DFT results

Q: What does PBEsol give for wurtzite GaN with 16.7% Sc on the cation sublattice ((0001) film at +2% biaxial strain, one quasi-random Ga40Sc8N48 cell, single domain) (remark: not checked against measurements)?
A: The second-order elastic constant C11 is 277 GPa, the second-order elastic constant C12 is 111 GPa, the second-order elastic constant C13 is 102 GPa, the second-order elastic constant C33 is 253 GPa and the second-order elastic constant C44 is 85 GPa.

Q: What does r2SCAN give for Hf₀.₅Zr₀.₅O₂ (Pca2₁) doped with Sn at 12.5% of the cation sublattice (stress-free, one quasi-random Hf14Zr14Sn4O64 cell, single domain, axis 1 the long one and 3 along the polarization as counted from fluorite) (remark: not checked against measurements)?
A: The second-order elastic constant C11 is 245 GPa, the second-order elastic constant C22 is 379 GPa, the second-order elastic constant C33 is 365 GPa, the second-order elastic constant C23 is 111 GPa, the second-order elastic constant C13 is 45 GPa and the second-order elastic constant C12 is 92 GPa.

Q: What does r2SCAN give for wurtzite GaN with Si on 6.25% of the cation sites and compensating vacancies on 2.08% of the cation sites (stress-free, one quasi-random Ga44Si3N48 cell, single domain) (remark: not checked against measurements)?
A: The second-order elastic constant C11 is 354 GPa, the second-order elastic constant C12 is 128 GPa, the second-order elastic constant C13 is 92 GPa, the second-order elastic constant C33 is 390 GPa and the second-order elastic constant C44 is 96 GPa.

Q: What does LDA give for polar orthorhombic (Pca21) Hf0.5Zr0.5O2 with Ga on 12.5% of the cation sites and compensating vacancies on 3.12% of the O sites ((001) film at 0% biaxial strain, one quasi-random Hf14Zr14Ga4O62 cell, single domain, axis 1 the long one and 3 along the polarization as counted from fluorite) (remark: not checked against measurements)?
A: The second-order elastic constant C11 is 337 GPa, the second-order elastic constant C22 is 369 GPa, the second-order elastic constant C33 is 373 GPa, the second-order elastic constant C23 is 131 GPa, the second-order elastic constant C13 is 112 GPa and the second-order elastic constant C12 is 139 GPa.

Task: estimate the r2SCAN+rVV10 result for gadolinium-doped ZrO₂ in the polar Pca2_1 phase, Gd on 6.25% of cation sites with compensating V_O on 1.56% of O sites ((001) film at -2% biaxial strain, one quasi-random Zr30Gd2O63 cell, single domain, axis 1 the long one and 3 along the polarization as counted from fluorite) (remark: not checked against measurements).
Answer: second-order elastic constant C11 367 GPa, second-order elastic constant C22 392 GPa, second-order elastic constant C33 419 GPa, second-order elastic constant C23 156 GPa, second-order elastic constant C13 130 GPa and second-order elastic constant C12 201 GPa

Task: estimate the LDA result for gallium-doped Hf₀.₅Zr₀.₅O₂ in the polar Pca2_1 phase, Ga on 6.25% of cation sites with compensating V_O on 1.56% of O sites ((001) film at -2% biaxial strain, one quasi-random Hf15Zr15Ga2O63 cell, single domain, axis 1 the long one and 3 along the polarization as counted from fluorite) (remark: not checked against measurements).
Answer: second-order elastic constant C11 430 GPa, second-order elastic constant C22 417 GPa, second-order elastic constant C33 436 GPa, second-order elastic constant C23 161 GPa, second-order elastic constant C13 142 GPa and second-order elastic constant C12 205 GPa

Task: estimate the PBEsol result for wurtzite AlN with Mg on 8.33% of the cation sites and Si on 8.33% of the cation sites ((0001) film at 0% biaxial strain, one quasi-random Al40Mg4Si4N48 cell, single domain) (remark: not checked against measurements).
Answer: second-order elastic constant C11 362 GPa, second-order elastic constant C12 132 GPa, second-order elastic constant C13 105 GPa, second-order elastic constant C33 334 GPa and second-order elastic constant C44 106 GPa

Task: estimate the r2SCAN+rVV10 result for wurtzite AlN with Sc on 50% of the cation sites ((0001) film at -2% biaxial strain, one quasi-random Al24Sc24N48 cell, single domain) (remark: not checked against measurements).
Answer: second-order elastic constant C11 293 GPa, second-order elastic constant C12 164 GPa, second-order elastic constant C13 143 GPa, second-order elastic constant C33 163 GPa and second-order elastic constant C44 97 GPa

Q: What does r2SCAN+rVV10 give for wurtzite Al₀.₇₅Sc₀.₂₅N with 18.8% Ca on the cation sublattice compensated by V_N on 6.25% of N sites (stress-free, one quasi-random Al27Sc12Ca9N45 cell, single domain) (remark: not checked against measurements)?
A: The second-order elastic constant C11 is 203 GPa, the second-order elastic constant C12 is 123 GPa, the second-order elastic constant C13 is 107 GPa, the second-order elastic constant C33 is 148 GPa and the second-order elastic constant C44 is 101 GPa.

Task: estimate the r2SCAN+rVV10 result for wurtzite GaN with Nd on 16.7% of the cation sites (stress-free, one quasi-random Ga40Nd8N48 cell, single domain) (remark: not checked against measurements).
Answer: second-order elastic constant C11 273 GPa, second-order elastic constant C12 129 GPa, second-order elastic constant C13 107 GPa, second-order elastic constant C33 292 GPa and second-order elastic constant C44 69 GPa

Q: What does HSE06 give for Ge-doped polar orthorhombic (Pca2_1) Hf₀.₅Zr₀.₅O₂ with Ge on 6.25% of the cation sites and uncompensated vacancies on 1.56% of the O sites (stress-free, one quasi-random Hf15Zr15Ge2O63 cell, single domain, axis 1 the long one and 3 along the polarization as counted from fluorite) (remark: not checked against measurements)?
A: The second-order elastic constant C11 is 318 GPa, the second-order elastic constant C22 is 380 GPa, the second-order elastic constant C33 is 372 GPa, the second-order elastic constant C23 is 123 GPa, the second-order elastic constant C13 is 88 GPa and the second-order elastic constant C12 is 121 GPa.

Task: estimate the LDA result for wurtzite GaN with Mg on 4.17% of the cation sites and Sn on 4.17% of the cation sites (stress-free, one quasi-random Ga44Mg2Sn2N48 cell, single domain) (remark: not checked against measurements).
Answer: second-order elastic constant C11 350 GPa, second-order elastic constant C12 135 GPa, second-order elastic constant C13 100 GPa, second-order elastic constant C33 386 GPa and second-order elastic constant C44 91 GPa